Simulation summary

We ran r²SCAN solubility by mass action in a pair-diffusion simulation on 45 nm of As-doped Si (4×10²⁰ cm⁻³) on B-doped Si (3×10¹⁷ cm⁻³) annealed at 1250 °C for 0.001 s with 5 times the equilibrium interstitial concentration and found that its active dopant concentration at zero depth is 23.6 10¹⁹ cm⁻³. When a heavily gallium-doped germanium layer (4×10²⁰ cm⁻³, starting thickness 30 nm) on phosphorus-doped material (1×10¹⁷ cm⁻³) after a 0.004 s hold at 850 °C is calculated with r²SCAN solubilities by mass action, with pair-diffusion equations, the active dopant concentration at zero depth is 39.9 10¹⁹ cm⁻³. We ran VASP (r²SCAN) with the Fermi model on 60 nm of Ge with 8×10¹⁹ cm⁻³ As on 1×10¹⁷ cm⁻³ Ga, after 0.028 s at 800 °C and found that its active dopant concentration at zero depth is 3.18 10¹⁹ cm⁻³. We ran r²SCAN solubility by mass action in a pair-diffusion simulation on post-anneal Si (60 nm layer with [P] = 1×10²¹ cm⁻³, substrate [B] = 2×10¹⁸ cm⁻³, T = 1250 °C, t = 0.001 s, interstitial concentration multiplier 0.55) and found that its active dopant concentration at zero depth is 32.2 10¹⁹ cm⁻³. We ran VASP (LDA) on a heavily phosphorus-doped germanium layer (1.3×10²⁰ cm⁻³, starting thickness 30 nm) on aluminum-doped material (1×10¹⁷ cm⁻³) after a 15 s hold at 800 °C and found that its active dopant concentration at zero depth is 7.15 10¹⁹ cm⁻³. When the junction formed by annealing 33 nm of Si containing 4×10²⁰ cm⁻³ P over a background doping of 5×10¹⁸ cm⁻³ Ga for 0.001 s at 1180 °C is calculated with r²SCAN solubility by mass action in a pair-diffusion simulation, the active dopant concentration at zero depth is 26.3 10¹⁹ cm⁻³. We ran r²SCAN solubilities by mass action, with pair-diffusion equations on a heavily gallium-doped germanium layer (3×10²⁰ cm⁻³, starting thickness 31 nm) on antimony-doped material (1×10¹⁷ cm⁻³) after a 1.2 s hold at 700 °C and found that its active dopant concentration at zero depth is 29.9 10¹⁹ cm⁻³.